Simulation summary

[HSE06] unsaturated Si bond (backing atoms Ge, Ge, O) in the vicinity of the boundary between HfO₂/SiO₂ and Si₀.₇₅Ge₀.₂₅(001) constrained to the Si in-plane lattice parameter, 0.4 Å into the Si0.75Ge0.25 from interface 4, the lower (001) face of Si0.75Ge0.25 against SiO2, total charge 0, reaction: among the atoms of Si• + H2S, a step that breaks Hf-S and forms Si-S and Hf-H (remark: one path at one site in one model; a more direct path may be much lower; not checked against measurements): forward barrier = 0.64 eV, reverse barrier = 0.18 eV
[HISS] vacant O site near the junction of Si₄O₅N₂ with the (001) surface of Si, 1.9 Å into the amorphous Si4O5N2 from interface 1, total charge 0, reaction: Si-Si + H2 → Si-H + H-Si (remark: one path at one site in one model; not checked against measurements): forward barrier = 2.00 eV, reverse barrier = 2.36 eV, reaction energy (final less initial state) = -0.36 eV